Computed values

| crystal | symmetry | system | method | result |
|---|---|---|---|---|
| GaAg3Au3 | P63/m, hexagonal | (10-11) facet, 7.6 Å thin film | r²SCAN | work function 4.6 eV |
| BaAgZn2 | R-3m | neutral N interstitial, 32-atom cell | BEEF-vdW | average DOS within approximately ±0.4 eV of the Fermi level 0.576 states/eV per atom |
| SrSi2 | R-3m | K substituting for Sr, 1 in 8 | PET-OMat-S (machine-learned potential) | ΔE_sub 1.3 eV |
| WNi9Sn2 | P4/mmm | - | GGA-PBEsol | average DOS within approximately ±0.4 eV of the Fermi level 0.775 states/eV per atom |